Simulation summary

| Compound | Method | Specific interface energy γ_i [J/m^2] |
|---|---|---|
| InGaAs₂(001)–Hf₂Ga interface | r²SCAN | 0.13 |
| β-Ga₂O₃(001)–Mo₈P₅ interface | r²SCAN | 1.47 |
| GaN(10-10)–YRh interface | r²SCAN | 0.04 |
| diamond(001)–Zr₃Ga₂ interface | r²SCAN | 3.12 |
| c-BN(001)–Hf₂Au interface | r²SCAN | 2.13 |
| LaSe on Si(111) | r²SCAN | 0.76 |
| Si(110)–Lu₃Si₅ interface | r²SCAN | 0.79 |
| Ga₂AsP(001)–ZrB₂ interface | r²SCAN | 1.37 |
| Sc5Si3 on Si(001), with segregated Al | r²SCAN | 0.77 |
| β-Ga₂O₃(-201)–IrO₂ interface | r²SCAN | 1.25 |
| Pd2Ge on ZnO(000-1) | r²SCAN | 1.41 |
| H-terminated diamond(001)–ScPt interface | r²SCAN | 1.81 |